DFT results

* Ba3Fe2PtO9(100) surface [C2/m], terminated by 0.5 Fe (out of 2 Fe) over Ba2O6: DFT (r2SCAN) work function φ 4.02 eV
* NiAs-type platinum monobismuthide(11-20) surface, terminated by PtBi over PtBi: DFT (r2SCAN) work function φ 4.37 eV